Crystal, Symmetry, System, Functional, Total energy per atom referenced to zero strain [meV per atom], Direction-averaged in-plane stress σip (positive for tension) [GPa]
rhombohedral Zn3S2Se, "R3m, rhombohedral", under biaxial strain of +3% in the (0001) plane, DFT-PBEsol, 14.25, 4.038